Relaxed structures from a DFT study of interstitial F at the Si core of the 90° Shockley partial in SiC (F-43m)

They can include metastable forms and reference structures, such as a clean host or a free molecule. Learned potentials proposed many of the starting structures, and made any amorphous part.

The defect in the dipole's cell (C288FSi288, charge +2, net moment 1 μB), relaxed in r2SCAN:
577
Lattice="15.0888 -15.1411 0.0158 16.9147 15.1411 -0.0209 0 0 12.3218" pbc="T T T"
Si 17.442 -12.28 0.014
C 12.053 -10.413 0.011
C 17.389 -10.395 0.009
Si 13.833 -9.778 0.01
C 8.444 -7.879 0.018
C 13.823 -7.88 0.006
Si 15.607 -7.253 0.005
C 20.928 -5.382 0.005
Si 22.701 -4.787 0.021
Si 6.587 -4.71 0.013
C 22.755 -2.903 0.022
C 27.844 -2.92 0.007
C 6.496 -2.822 0.009
Si 2.861 -2.198 0.013
C 2.601 -0.307 0.034
Si 0.793 0.323 0.005
Si 5.923 0.365 0.009
Si 11.326 0.53 0.029
C 27.267 2.158 0.005
Si 29.04 2.83 -0.006
Si 12.864 2.921 -0.005
C 18.159 4.735 -0.002
C 23.551 4.684 0.028
C 12.873 4.768 0.001
Si 25.353 5.33 0.005
Si 14.641 5.384 -0.001
Si 19.956 5.355 0.003
C 9.338 7.231 -0.003
C 14.636 7.255 0.004
C 19.966 7.252 0.002
Si 11.102 7.849 0.017
Si 16.402 7.889 -0.002
Si 21.754 7.883 0.007
C 11.081 9.709 0.045
C 16.36 9.774 -0.005
C 21.723 9.783 -0.003
Si 12.826 10.353 0.004
Si 18.123 10.408 -0.007
C 18.023 12.297 -0.014
Si 14.468 12.906 -0.018
Si 23.549 2.756 0.064
Si 24.525 -2.325 0.168
F 9.786 0.033 0.245
C 25.058 -0.502 0.605
C 26.59 -0.495 1.316
Si 8.447 0.485 1.346
C 13.048 -12.935 1.548
C 20.022 -10.363 1.535
Si 16.5 -9.768 1.549
C 11.13 -7.884 1.548
C 16.49 -7.882 1.545
C 21.774 -7.883 1.538
Si 12.93 -7.255 1.547
Si 23.545 -7.295 1.548
Si 18.259 -7.248 1.544
C 18.293 -5.367 1.541
C 7.548 -5.297 1.548
C 12.969 -5.35 1.545
Si 20.069 -4.752 1.544
Si 9.364 -4.666 1.511
Si 14.777 -4.731 1.543
C 20.153 -2.869 1.537
C 14.887 -2.835 1.543
C 9.403 -2.726 1.455
Si 11.348 -2.158 1.517
Si 16.71 -2.203 1.536
C 22.176 -0.382 1.487
C 16.955 -0.316 1.523
Si 18.78 0.313 1.495
Si 30.167 0.312 1.513
C 3.245 2.232 1.539
C 13.668 2.226 1.54
C 18.97 2.201 1.526
C 8.435 2.299 1.476
Si 20.805 2.806 1.532
Si 4.958 2.915 1.522
Si 10.21 2.918 1.53
Si 15.451 2.859 1.538
C 15.502 4.74 1.539
C 20.85 4.71 1.542
C 26.244 4.668 1.539
C 10.213 4.765 1.53
Si 6.686 5.407 1.51
Si 11.988 5.377 1.542
Si 17.284 5.372 1.539
C 17.291 7.26 1.54
C 22.668 7.253 1.549
Si 13.747 7.871 1.545
Si 19.072 7.89 1.54
C 13.711 9.745 1.547
C 19.037 9.786 1.536
Si 15.46 10.394 1.536
Si 20.814 10.426 1.536
C 15.367 12.279 1.524
Si 17.103 12.929 1.525
C 16.884 14.821 1.523
Si 14.806 -12.294 1.553
C 14.735 -10.404 1.55
Si 11.13 -9.804 1.553
Si 7.544 -7.235 1.56
C 23.543 -5.45 1.557
Si 25.292 -4.84 1.623
C 3.813 -2.816 1.559
Si 21.929 -2.273 1.551
Si 26.965 -2.331 1.554
Si 5.588 -2.152 1.572
C 5.285 -0.259 1.628
C 11.814 -0.279 1.583
Si 3.439 0.349 1.576
Si 13.576 0.338 1.577
Si 26.269 2.727 1.552
Si 22.658 5.328 1.567
C 11.985 7.234 1.554
C 25.264 -2.998 1.713
C 24.387 2.107 1.655
Si 23.925 0.232 1.868
C 9.095 -0.279 2.92
Si 8.591 -2.131 3.035
C 29.275 -0.337 3.012
Si 21.351 0.269 3.017
Si 27.399 0.264 2.963
Si 7.56 2.968 3.034
C 7.576 4.805 3.045
C 15.708 -12.925 3.093
Si 17.451 -12.28 3.097
C 12.049 -10.421 3.09
C 17.39 -10.399 3.09
Si 13.83 -9.782 3.089
Si 19.141 -9.753 3.084
C 8.443 -7.882 3.097
C 13.823 -7.885 3.086
C 19.13 -7.886 3.083
Si 15.607 -7.256 3.085
Si 20.893 -7.271 3.081
Si 10.236 -7.234 3.085
C 15.647 -5.365 3.082
C 20.905 -5.417 3.083
C 10.257 -5.3 3.072
Si 22.671 -4.847 3.09
Si 12.083 -4.709 3.083
Si 17.435 -4.735 3.081
Si 6.649 -4.646 3.094
C 22.679 -3.022 3.087
C 27.847 -2.906 3.102
C 12.168 -2.801 3.088
C 17.54 -2.847 3.077
C 6.644 -2.665 3.093
Si 2.858 -2.2 3.094
Si 14.04 -2.198 3.087
Si 19.334 -2.223 3.075
C 2.615 -0.307 3.104
C 14.332 -0.314 3.116
C 19.556 -0.335 3.054
Si 0.809 0.325 3.079
Si 16.14 0.326 3.086
Si 10.885 0.366 3.063
C 11.022 2.239 3.062
C 16.297 2.213 3.077
C 21.664 2.157 3.095
C 27.242 2.163 3.065
C 5.814 2.357 3.073
Si 18.102 2.844 3.072
Si 29.028 2.819 3.062
Si 12.804 2.864 3.072
C 12.848 4.735 3.08
C 18.164 4.737 3.077
C 23.548 4.682 3.128
Si 25.353 5.326 3.087
Si 9.341 5.397 3.069
Si 14.625 5.367 3.079
Si 19.962 5.359 3.081
C 9.339 7.244 3.078
C 14.629 7.244 3.083
C 19.978 7.266 3.079
Si 11.107 7.846 3.1
Si 16.397 7.884 3.079
Si 21.772 7.903 3.085
C 11.091 9.695 3.127
C 16.358 9.77 3.076
C 21.761 9.831 3.076
Si 12.826 10.357 3.093
Si 18.121 10.406 3.074
C 18.022 12.296 3.067
Si 14.462 12.916 3.056
Si 5.986 0.512 3.21
Si 23.538 2.757 3.185
Si 24.36 -2.349 3.265
C 23.849 -0.515 3.729
Si 8.113 0.523 4.276
C 22.312 -0.504 4.402
C 26.734 -0.382 4.547
C 13.034 -12.938 4.624
Si 14.8 -12.298 4.63
C 14.731 -10.408 4.63
C 20.027 -10.359 4.634
Si 11.148 -9.782 4.63
Si 16.497 -9.771 4.629
C 11.139 -7.871 4.624
C 16.487 -7.886 4.626
C 21.778 -7.88 4.622
Si 12.934 -7.25 4.624
Si 18.257 -7.253 4.623
Si 23.547 -7.284 4.636
Si 7.544 -7.236 4.638
C 18.289 -5.376 4.622
C 23.546 -5.433 4.642
C 7.55 -5.298 4.634
C 12.972 -5.35 4.619
Si 20.063 -4.767 4.621
Si 9.365 -4.675 4.626
Si 14.779 -4.734 4.622
C 20.14 -2.894 4.618
C 3.811 -2.826 4.626
C 14.89 -2.843 4.621
C 9.406 -2.737 4.627
Si 21.912 -2.33 4.609
Si 26.959 -2.273 4.631
Si 5.578 -2.152 4.633
Si 11.3 -2.17 4.642
Si 16.709 -2.206 4.618
C 16.954 -0.32 4.621
Si 13.468 0.345 4.634
Si 18.76 0.316 4.602
Si 30.145 0.309 4.572
C 3.251 2.232 4.626
C 13.638 2.221 4.616
C 18.957 2.205 4.615
C 8.432 2.324 4.557
Si 20.785 2.82 4.62
Si 26.339 2.806 4.637
Si 4.967 2.921 4.626
Si 10.188 2.912 4.59
Si 15.436 2.852 4.613
C 15.494 4.735 4.618
C 20.843 4.721 4.626
C 26.279 4.712 4.622
C 10.214 4.765 4.606
Si 22.651 5.34 4.649
Si 6.692 5.408 4.599
Si 11.984 5.374 4.621
Si 17.28 5.368 4.617
C 11.986 7.233 4.636
C 17.29 7.256 4.618
C 22.665 7.261 4.631
Si 13.748 7.868 4.625
Si 19.072 7.887 4.619
C 13.715 9.739 4.627
C 19.037 9.783 4.614
Si 15.46 10.396 4.615
Si 20.814 10.422 4.615
C 15.367 12.285 4.603
Si 17.105 12.931 4.604
C 16.881 14.824 4.588
Si 25.302 -4.828 4.682
C 25.279 -2.977 4.738
C 5.191 -0.279 4.696
C 11.579 -0.277 4.662
Si 3.415 0.344 4.654
C 24.559 2.141 4.74
Si 24.99 0.258 4.953
C 7.889 -0.279 6.005
Si 21.526 0.259 6.045
Si 8.336 -2.158 6.111
Si 19.347 -2.222 6.149
C 19.649 -0.339 6.098
C 29.356 -0.34 6.126
Si 16.111 0.325 6.146
Si 27.564 0.263 6.081
C 21.697 2.158 6.136
C 11.049 2.331 6.15
Si 7.58 2.946 6.111
C 7.578 4.791 6.134
Si 9.343 5.391 6.147
C 18.03 12.3 6.147
Si 14.467 12.907 6.143
C 15.705 -12.925 6.172
Si 17.449 -12.28 6.176
C 12.052 -10.413 6.172
C 17.391 -10.395 6.17
Si 13.832 -9.777 6.171
Si 19.141 -9.737 6.166
C 8.443 -7.879 6.179
C 13.822 -7.881 6.167
C 19.136 -7.867 6.164
Si 15.607 -7.255 6.166
Si 20.905 -7.252 6.163
Si 10.241 -7.244 6.167
C 15.647 -5.365 6.163
C 20.929 -5.382 6.166
C 10.272 -5.326 6.155
Si 22.702 -4.788 6.181
Si 6.602 -4.696 6.174
Si 12.092 -4.722 6.16
Si 17.436 -4.736 6.161
C 22.756 -2.904 6.183
C 27.844 -2.919 6.167
C 6.534 -2.793 6.17
C 12.194 -2.823 6.156
C 17.545 -2.847 6.157
Si 2.871 -2.196 6.174
Si 14.04 -2.205 6.157
C 2.617 -0.307 6.193
C 14.293 -0.316 6.155
Si 0.801 0.324 6.164
Si 6.043 0.387 6.199
Si 10.97 0.504 6.236
C 16.282 2.211 6.154
C 27.266 2.158 6.166
C 5.871 2.266 6.153
Si 18.091 2.845 6.152
Si 23.549 2.756 6.225
Si 29.039 2.83 6.155
Si 12.828 2.9 6.154
C 18.156 4.735 6.159
C 23.551 4.684 6.189
C 12.86 4.758 6.162
Si 25.352 5.33 6.166
Si 14.632 5.378 6.16
Si 19.955 5.356 6.164
C 9.34 7.239 6.157
C 14.634 7.252 6.164
C 19.968 7.256 6.162
Si 11.105 7.853 6.178
Si 16.401 7.888 6.159
Si 21.758 7.888 6.168
C 11.081 9.712 6.206
C 16.362 9.774 6.156
C 21.733 9.795 6.159
Si 12.827 10.355 6.165
Si 18.126 10.409 6.154
Si 24.525 -2.325 6.329
C 25.058 -0.502 6.765
Si 8.742 0.521 7.442
C 26.59 -0.495 7.477
C 9.409 -2.732 7.625
C 22.178 -0.383 7.648
C 8.44 2.32 7.647
C 13.048 -12.935 7.707
Si 14.806 -12.293 7.711
C 14.735 -10.404 7.71
C 20.027 -10.363 7.695
Si 11.129 -9.804 7.714
Si 16.5 -9.768 7.709
C 11.13 -7.883 7.71
C 16.49 -7.883 7.706
C 21.776 -7.883 7.7
Si 12.93 -7.257 7.708
Si 23.546 -7.294 7.711
Si 7.545 -7.234 7.721
Si 18.26 -7.248 7.705
C 12.968 -5.352 7.705
C 18.294 -5.368 7.702
C 23.543 -5.449 7.719
C 7.549 -5.294 7.711
Si 20.07 -4.753 7.705
Si 9.366 -4.67 7.677
Si 14.777 -4.735 7.702
C 20.154 -2.87 7.698
C 3.825 -2.81 7.719
C 14.887 -2.841 7.698
Si 21.93 -2.273 7.712
Si 26.965 -2.33 7.715
Si 11.325 -2.172 7.679
Si 16.709 -2.207 7.693
Si 5.607 -2.146 7.733
C 11.708 -0.296 7.723
C 16.958 -0.32 7.671
Si 3.462 0.35 7.725
Si 13.509 0.342 7.696
Si 18.782 0.312 7.65
Si 30.166 0.312 7.67
C 3.255 2.232 7.698
C 13.645 2.222 7.694
C 18.969 2.2 7.684
Si 26.269 2.727 7.713
Si 20.805 2.806 7.691
Si 4.97 2.915 7.686
Si 10.201 2.948 7.697
Si 15.437 2.855 7.695
C 15.496 4.737 7.699
C 20.85 4.711 7.702
C 26.244 4.668 7.7
C 10.217 4.787 7.699
Si 22.658 5.329 7.728
Si 6.691 5.406 7.674
Si 11.989 5.382 7.704
Si 17.28 5.371 7.699
C 11.987 7.239 7.715
C 17.291 7.26 7.7
C 22.668 7.255 7.71
Si 13.748 7.873 7.706
Si 19.073 7.892 7.701
C 13.712 9.747 7.708
C 19.041 9.789 7.697
Si 15.461 10.394 7.696
Si 20.819 10.431 7.698
C 15.368 12.279 7.684
Si 17.103 12.93 7.684
C 16.88 14.821 7.676
Si 25.292 -4.839 7.784
C 5.336 -0.255 7.776
C 24.387 2.107 7.816
C 25.264 -2.998 7.874
Si 23.926 0.231 8.029
C 9.106 -0.274 9.133
Si 27.399 0.264 9.124
C 15.706 -12.925 9.249
C 17.389 -10.399 9.248
Si 13.83 -9.782 9.249
Si 19.14 -9.754 9.244
C 13.823 -7.885 9.247
C 19.13 -7.885 9.244
Si 15.607 -7.256 9.245
Si 20.893 -7.272 9.242
Si 10.236 -7.233 9.248
C 15.647 -5.365 9.242
C 20.905 -5.418 9.245
C 10.256 -5.296 9.239
Si 12.083 -4.711 9.243
Si 17.435 -4.735 9.241
C 22.679 -3.022 9.249
C 12.169 -2.806 9.242
C 17.54 -2.847 9.236
Si 2.855 -2.2 9.249
Si 14.039 -2.201 9.236
Si 19.334 -2.223 9.234
Si 8.595 -2.114 9.203
C 2.603 -0.308 9.24
C 14.332 -0.315 9.223
C 19.556 -0.335 9.212
C 29.275 -0.337 9.171
Si 0.804 0.324 9.227
Si 16.141 0.327 9.22
Si 21.351 0.269 9.177
C 11.022 2.238 9.224
C 16.296 2.213 9.228
C 27.242 2.163 9.225
C 5.814 2.355 9.237
Si 18.102 2.845 9.228
Si 29.028 2.819 9.222
Si 12.803 2.864 9.235
Si 7.565 2.956 9.202
C 12.848 4.735 9.242
C 18.164 4.737 9.236
C 7.577 4.8 9.211
Si 25.353 5.327 9.248
Si 9.34 5.398 9.237
Si 14.625 5.367 9.24
Si 19.963 5.36 9.241
C 9.339 7.246 9.244
C 14.629 7.244 9.244
C 19.978 7.266 9.24
Si 16.397 7.884 9.24
Si 21.772 7.904 9.247
C 16.358 9.769 9.236
C 21.762 9.832 9.239
Si 18.12 10.405 9.234
C 18.02 12.294 9.225
Si 14.462 12.916 9.216
Si 17.449 -12.28 9.254
C 12.049 -10.421 9.251
C 8.443 -7.881 9.258
Si 22.671 -4.847 9.252
Si 6.649 -4.642 9.259
C 27.847 -2.906 9.262
C 6.645 -2.662 9.259
Si 10.89 0.361 9.259
C 21.664 2.157 9.255
Si 23.538 2.757 9.345
C 23.548 4.683 9.289
Si 11.107 7.847 9.261
C 11.09 9.696 9.288
Si 12.826 10.357 9.254
Si 24.36 -2.35 9.427
Si 5.978 0.507 9.378
C 23.849 -0.515 9.891
Si 8.054 0.511 10.464
C 22.311 -0.503 10.564
C 26.735 -0.382 10.709
Si 30.145 0.309 10.731
C 8.433 2.311 10.732
C 16.882 14.824 10.744
C 13.033 -12.938 10.784
Si 14.799 -12.299 10.789
C 14.731 -10.408 10.79
C 20.021 -10.36 10.793
Si 11.148 -9.782 10.791
Si 16.497 -9.771 10.789
C 11.14 -7.87 10.786
C 16.487 -7.885 10.787
C 21.776 -7.882 10.784
Si 18.256 -7.252 10.784
Si 23.545 -7.285 10.798
Si 7.544 -7.235 10.799
Si 12.935 -7.25 10.785
C 18.288 -5.374 10.783
C 23.545 -5.434 10.805
C 7.549 -5.297 10.797
C 12.973 -5.348 10.78
Si 20.063 -4.766 10.782
Si 25.301 -4.828 10.843
Si 9.363 -4.662 10.794
Si 14.779 -4.731 10.781
C 20.139 -2.893 10.779
C 3.794 -2.835 10.785
C 14.89 -2.837 10.776
C 9.401 -2.713 10.801
Si 21.911 -2.329 10.77
Si 26.96 -2.274 10.792
Si 5.553 -2.153 10.789
Si 11.325 -2.163 10.803
Si 16.709 -2.203 10.775
C 5.112 -0.287 10.82
C 11.723 -0.277 10.785
C 16.949 -0.316 10.769
Si 3.376 0.339 10.796
Si 13.547 0.341 10.756
Si 18.758 0.318 10.757
C 3.237 2.232 10.783
C 13.662 2.226 10.771
C 18.957 2.207 10.773
Si 20.785 2.821 10.779
Si 26.339 2.806 10.798
Si 4.954 2.92 10.784
Si 10.193 2.896 10.757
Si 15.45 2.857 10.771
C 15.5 4.738 10.778
C 20.843 4.721 10.786
C 26.28 4.713 10.783
C 10.215 4.754 10.773
Si 22.651 5.34 10.809
Si 6.688 5.404 10.76
Si 11.985 5.373 10.783
Si 17.284 5.369 10.777
C 11.986 7.231 10.797
C 17.29 7.256 10.779
C 22.666 7.26 10.792
Si 13.748 7.868 10.786
Si 19.07 7.886 10.78
C 13.714 9.739 10.787
C 19.033 9.779 10.774
Si 15.46 10.396 10.776
Si 20.808 10.416 10.776
C 15.366 12.284 10.762
Si 17.103 12.931 10.763
C 25.279 -2.978 10.899
C 24.559 2.141 10.901
Si 24.99 0.258 11.114
C 7.639 -0.291 12.185
Si 21.523 0.26 12.206
Si 27.566 0.263 12.243
C 15.699 -12.926 12.333
Si 19.137 -9.737 12.326
C 19.134 -7.867 12.325
Si 20.903 -7.252 12.323
Si 10.241 -7.242 12.327
C 15.646 -5.361 12.324
C 10.273 -5.323 12.316
Si 12.093 -4.72 12.322
Si 17.435 -4.733 12.322
C 12.206 -2.819 12.318
C 17.543 -2.843 12.317
Si 8.27 -2.154 12.273
Si 14.052 -2.198 12.319
Si 19.344 -2.22 12.31
C 14.327 -0.307 12.318
C 19.642 -0.337 12.259
C 29.359 -0.34 12.288
Si 16.129 0.329 12.309
C 16.293 2.216 12.315
C 21.695 2.158 12.297
C 5.842 2.26 12.311
C 11.098 2.322 12.31
Si 18.096 2.847 12.313
Si 7.559 2.934 12.265
C 7.57 4.782 12.296
Si 9.337 5.381 12.307
